Computed values

| Compound | Symmetry | System | Functional | Bond distance r_Zr–N (bond with the largest elongation, ε<sub>tensile</sub> = 0%) [Å] | Bond distance r_Zr–N (bond with the largest elongation, ε<sub>tensile</sub> = 1%) [Å] | Bond distance r_Zr–N (bond with the largest elongation, ε<sub>tensile</sub> = 2.5%) [Å] | Bond distance r_Zr–N (bond with the largest elongation, ε<sub>tensile</sub> = 5%) [Å] | Bond distance r_Zr–N (bond with the largest elongation, ε<sub>tensile</sub> = 7.5%) [Å] | Bond distance r_Zr–N (bond with the largest elongation, ε<sub>tensile</sub> = 10%) [Å] |
|---|---|---|---|---|---|---|---|---|---|
| ZrN | Fm-3m | under a constant hydrostatic pressure of 8 GPa, in tension along [111], other stresses relaxed, stress and strain counted from the hydrostatic state | r²SCAN | 2.271 | 2.274 | 2.279 | 2.289 | 2.299 | 2.312 |